Simulation summary

| Compound | Space group | Case | Functional | Remark | Result |
|---|---|---|---|---|---|
| ZrO2 | P4_2/nmc, No. 137 | tetragonal structure, in tension along [100], other stresses relaxed | DFT-r2SCAN | past the first instability in r2SCAN | shortest interatomic distance d(Zr–O) at the highest stress for pairs that were neighbours before straining 1.97 Å; d_max(Zr–O) at peak stress over pairs that are neighbors at zero strain 3.43 Å |
| gaseous Zr(OMe)3(OSiMe3)⁺ | - | doublet, cation of: trimethoxo(trimethylsiloxo)zirconium | ωB97X-D3(BJ) | - | smallest zirconium–oxygen internuclear separation (central atom to ligand) 1.898 Å; longest Zr–O distance from the central atom to a ligand 2.062 Å; θ_min(O–Zr–O) 101 °; largest oxygen–zirconium–oxygen bond angle 113 ° |
| gaseous Zr(OMe)4(NCMe)⁺ | - | doublet, cation of: (acetonitrile)tetramethoxozirconium | ωB97X-D3(BJ) | - | smallest zirconium–oxygen internuclear separation (central atom to ligand) 1.899 Å; longest Zr–O distance from the central atom to a ligand 2.298 Å; Zr–N distance 2.318 Å; smallest nitrogen–zirconium–oxygen angle 93 °; max. bond angle N-Zr-O 176 °; θ_min(O–Zr–O) 83 ° |